Compound & Symmetry & Case & Functional & Remark & Result \\
\hline
ScNi₄As₂ & P4₂/mnm & - & DFT-HSE06 & - & density of states within about 0.4 eV of the Fermi level 0.487 states/eV per atom \\
MoCoNi₂ & Cmcm & (001) facet, 8.3 Å film & DFT-HSE06 & - & calculated band gap 0.00 eV \\
Hf₇C₂N₅ & I4/mmm & Ti substitutional on Hf (TiHf) (site 3 of 4), 7.14% Ti & r²SCAN+SOC & doubtful & density of states within about 0.4 eV of the Fermi level 0.244 states/eV per atom \\
Cs₂MgBr₂Cl₂ & I4/mmm & - & DFT-PBEsol & - & bulk modulus 19 GPa \\
Sn₂GeSi₂ & C2/m & P substitutional on Ge (PGe), 1 in 6 & DFT-r2SCAN & - & substitution energy 0.30 eV \\
Ag₄Al₇ & C2/m & (001) facet, 6.6 Å film & DFT-r2SCAN & - & work function 4.15 eV \\
Cd₄AsSe₂I & I-42m & Sb substitutional on Se (SbSe), 1 in 8 & DFT-HSE06 & - & calculated widest gap near the Fermi level 0.941 eV; calculated gap between filled and empty levels 0.000 eV \\
MgLa₂Sn₉ & P4/mmm & neutral Mg-on-La antisite defect (MgLa), 24-atom cell & DFT-r2SCAN & - & density of states within about 0.4 eV of the Fermi level 0.450 states/eV per atom \\
Ni₆GeTe₂ & I4mm & - & DFT-r2SCAN & - & volume 14.4 Å³ per atom \\
In₉SnBi₂ & P4/mmm & neutral In vacancy (VIn) (site 2 of 4), 24-atom cell, from the pure elements & DFT-r2SCAN & doubtful & defect formation energy 0.11 eV \\
IrCoPtAl & P4mm & (110) surface, 5.9 Å film & DFT-HSE06 & - & density of states within about 0.2 eV of the Fermi level 0.278 states/eV per atom; spin polarisation near the Fermi level -3.27 %; largest spin moment on one atom 2.539 μB \\
MnS₆F₂ & C2/m & free-standing 2D crystal, 1 layer & HSE06+D3 & not the ground state & cleavage energy 0.28 J/m² \\
MoCo₃Al₂ & P4/mmm & (101) facet, 5.2 Å film & DFT-r2SCAN & - & mean distance to the nearest neighbour 2.388 Å; distance between the film's outermost nuclei 4.438 Å; shortest distance between two atoms 2.353 Å \\
CdGeBr₄ & C2/m & free-standing 2D crystal, 2 layers & DFT (LDA) & - & ionization potential 6.65 eV \\
GeSi₁₃C₂ & Cm & neutral C-on-Si antisite defect (CSi) (site 6 of 10), 32-atom cell, from the pure elements & rSCAN & doubtful: it includes the strain energy of another functional's geometry & defect formation energy 1.15 eV \\
Rh4Sn3Sb & Pm & - & DFT-r2SCAN & - & lattice constant a 5.826 Å; lattice constant b 3.885 Å; lattice constant c 6.588 Å \\
rutile GeO₂ & P4₂/mnm & Ta substitutional on Ge (TaGe), 1 in 8 & DFT (LDA) & doubtful: the moment doesn't fit the electron count, so bands are partly filled on this k-mesh & net spin moment of the cell 0.633 μB; largest spin moment on one atom 0.395 μB \\
Ru₃Ga₂Al & Cmmm & - & PET-OMAD-S (machine-learned potential) & - & bulk modulus 207 GPa \\
Ga2PSb & P3m1 & (11-20) surface, 10.2 Å film & HSE12+SOC & - & calculated band gap 1.55 eV \\
HfZrVN3 & Imm2 & (010) surface, 6.7 Å film & DFT-PBEsol & - & surface energy 1.49 J/m² \\
Zr₃InC & C2/m & (100) facet, 9.7 Å film & SG4 & - & work function 3.62 eV \\
La₃RhAg₂In₃ & P31m & Sn substitutional on In (SnIn), 1 in 9 & r²SCAN+SOC & - & density of states within about 0.4 eV of the Fermi level 0.797 states/eV per atom \\
Ta3W5 & P4/mmm & (110) surface, 9.0 Å film & HISS & doubtful & density of states within about 0.2 eV of the Fermi level 0.523 states/eV per atom \\
Ag₂InAsSe₄ & Aem2 & - & DFT-HSE06 & - & density 5.400 g/cm³; mean distance to the nearest neighbour 2.526 Å; lattice constant a 8.354 Å; lattice constant b 8.186 Å; lattice constant c 12.97 Å; mean distance from As to its 4 nearest neighbours 2.604 Å \\